Simulation summary

scalar-relativistic r2SCAN gives an isolated pair of neutral Si and Rh atoms (lowest electronic state found, spin-unrestricted) a spin-squared expectation value ⟨S²⟩ at 1.8 Å of 0.76 and a spin-squared expectation value ⟨S²⟩ at 2 Å of 0.76.

r2SCAN+rVV10//rev-vdW-DF2 gives CH3CH(CH3)O* + N2H4* -> CH3CH(CH3)OH* + NH2NH* on N/Ti-terminated TiN (100) (remark: not checked against measurements) a reaction energy with each species adsorbed separately of 0.63 eV.

HSE gives wurtzite AlN carrying Ca on the cation sublattice at 2.08% site occupancy and O on the anion sublattice at 2.08% site occupancy (single-domain, fully relaxed Al47CaN47O supercell, one special quasi-random structure) (remark: the same calculation in r2SCAN+rVV10 missed its lab check) a piezoelectric strain coefficient d33 of 5.8 pm/V, a piezoelectric strain coefficient d31 of -2.3 pm/V, a piezoelectric strain coefficient d15 of -2.8 pm/V and a d33,f (clamped film, along c) of 4.33 pm/V.

LDA predicts that planar-constrained hexagonal h-GaN with 16.7% of the cations replaced by Y (no applied stress, one SQS realization with cell contents Ga40Y8N48) (remark: not checked against measurements) has an energy above the wurtzite phase of 344.3 meV per formula unit.

r²SCAN predicts that substitutional Ti at the Al site in an amorphous Al2O3 stack between TiN(001) electrodes with 5.2 extra O/nm² (site coordinated to 1 N and 5 O, 2.2 Å from the electrode's surface plane at interface 1, 8.6×10¹³ cm⁻²) (remark: one site in one model; not checked against measurements) has a formation energy at the electrode's Fermi level (against hcp Ti and fcc Al) of -0.75 eV.

PBE0-D3(BJ)/SMD//B3LYP-D4 predicts that the aqueous cleavage of the Si-O bond of Si(OSiH3)(OH)F-OSiH3 (a cluster model of SiO2) by HF with H3O⁺ (3 further explicit waters, etchant at 1 mol/L, its parts already together, associative path) (remark: this method missed its lab check) has an activation free energy at 25 °C (largest rise from the reactants or any earlier minimum) of 59.9 kJ/mol and a common logarithm of the transition-state theory (TST) rate per bond per second with 1 molar pre-associated etchant at 25 °C of 2.3.

r2SCAN+rVV10 gives the etch step *RuO + *Cl → RuOCl(g) (the Ru is an adatom, and takes Cl from the terrace) on Ru(0001) whose terrace holds 6.0 Cl atoms per nm² (lateral cell area of 1.01 nm²) (remark: other bonds change too) a zero-point vibrational energy correction to the reaction barrier from the path's starting geometry of -0.01 eV.

r²SCAN gives wurtzite ZnO doped with 25% Ca on the cation sites ((0001) film, εxx = εyy = -3%, single SQS cell (Zn36Ca12O48)) (remark: not checked against measurements) a kt² of 8.2 %.

HSE06 on r2SCAN geometries predicts that bulk GaAs (F-43m) in which 3.12% of the gallium sites are occupied by beryllium (impurity density 6.9×10²⁰ cm⁻³) (without spin-orbit coupling, periodic arrangement of neutral dopant atoms, undoped bulk r2SCAN cell dimensions) (remark: not checked against measurements) has a v_doped/v_undoped (band velocity at the Fermi surface, supercell folding corrected) of 0.99, a spectral weight of the unfolded band at the Fermi surface of 99 %, a Be contribution to the band at the Fermi level of 0.7 % and a Fermi-surface band character from the original atom on the dopant site, before substitution of 0.9 %.

r²SCAN predicts that an O vacancy near the interface of HfO2/SiO2 on Si(001) (0.2 Å into the Si from interface 4, the lower (001) face of Si against SiO2, at a site bonded to 2 Si) (remark: one site in one model; one charge is only metastable; the same calculation in HSE06 missed its lab check) has a (0/-1) charge transition level above the Si VBM of 2.30 eV, a (0/-2) charge transition level above the Si VBM of 1.68 eV and a (-1/-2) charge transition level above the Si VBM of 1.05 eV.

HSE06 on r2SCAN geometries predicts that an In atom (bonded to 6 O; to 5 O without the defect; 2.73 Å from the defect) at interstitial H (charge -1; as a hydroxyl; nearest metals In at 2.7 Å, In at 2.8 Å, Ga at 3.2 Å, In at 3.5 Å and Zn at 3.5 Å) in a-InGaZnO4 obtained at a quenching rate of 270 K ps⁻¹ (remark: such values missed their lab check, which had only other elements; a learned potential made the glass; it may ionize in a larger cell; metals trap two of the electrons, and in HSE06 such forms are almost never as stable as charge +1) has a QCC C_Q for In-115 of 239 MHz.

transition-state theory on RPBE with r2SCAN+rVV10's prefactor predicts that a single Cu adatom at an Sn-substituted A-type step of Cu(111), with every second edge atom replaced by Sn (remark: the same calculation in r2SCAN+rVV10 missed its lab check on barriers; the adatom is metastable, as it's lower once it enters or rearranges the surface; the added element's arrangement is assumed) has an edge-diffusion jump rate per path along the base of the step at 25 °C of 7e+08 s⁻¹, an edge-diffusion jump rate per path along the base of the step at 100 °C of 3.8e+09 s⁻¹, an edge-diffusion jump rate per path along the base of the step at 250 °C of 2.6e+10 s⁻¹ and an edge-diffusion jump rate per path along the base of the step at 400 °C of 7.7e+10 s⁻¹.

HSE predicts that N on O's site in amorphous In-Ga-Zn oxide (In:Ga:Zn = 3:1:2) (mean over sites) (remark: a learned potential made the glass; not checked against measurements, and a related check on crystals missed; the RPA puts such levels lower in energy) has a transition level (-/+) below Ec of 0.54 eV.

HSE06 (relaxed in HSE06) predicts that hydrogen interstitial defect in amorphous In-Ga-Zn oxide of metal composition In:Ga:Zn = 4:1:1 (sample #5, 174 atoms) (remark: a learned potential made the glass; not checked against measurements; the RPA puts such levels lower in energy; corrected for the glass's own relaxation) has a thermodynamic transition level (+1/-1) below EC (most favorable site per charge state, only hydride configurations at q = -1) of -0.88 eV and a +1/-1 transition level depth below the conduction band edge, from the global-minimum site of each charge state of -0.78 eV.

harmonic transition-state theory on r2SCAN+rVV10//rev-vdW-DF2 gives Rh(CH2CHCH2)(CO)2(ads) → Rh(CH2CCH2)(CO)2(ads) + H(ads) on Si-terminated RhSi(011) (MnP type, axes b < a < c) (remark: the same calculation in rev-vdW-DF2 missed its lab check on barriers; the barrier may be too low, as DFT didn't follow the whole path) a log10 kf(200 °C) in s⁻¹ of -5.7, a log10 kf(300 °C) in s⁻¹ of -2.3, a log10 kf(400 °C) in s⁻¹ of 0.2, a log₁₀(k_−1/s⁻¹), reverse step, per site with θ = 1 for each reacting adsorbate, T = 300 °C of -4.9 and a log10 of the reactive sticking coefficient at 300 °C of 0.0.

HSE gives self-trapped holes (a peroxide at charge +2) in amorphous Ga-Zn oxide (Ga:Zn = 1:5) (on atoms within a few Å of an O site at the top of the valence band, originally bonded to Zn at 1.89 Å, Zn at 1.90 Å, Zn at 1.92 Å, Fermi level at the conduction band minimum, against the perfect film) (remark: a learned potential made the glass; not checked against measurements, and a related check on crystals missed; a single hole may be bound too weakly; one site in one model) a charged-state formation energy (q = +1) of 1.99 eV.